Within DFT (PBEsol), a (10-10) slab of Au₅Ag (about 9 Å thick ({11-20} on the underlying hexagonal axes), with Cu for the outermost Au) is found to have a mean nearest-neighbour (NN) spacing of 2.528 Å, a thickness excluding van der Waals radii of 6.334 Å and a nearest-neighbor distance between a substituted site and the rest of the film of 2.507 Å.
The (10-10) surface of Pt3Cu (space group R-3m) (6.3 Å film) was studied in DFT (PBEsol), where its mean nearest-neighbour (NN) spacing equals 2.574 Å, its height difference between the highest and lowest nuclei in the film equals 4.853 Å and its minimum interatomic distance equals 2.474 Å.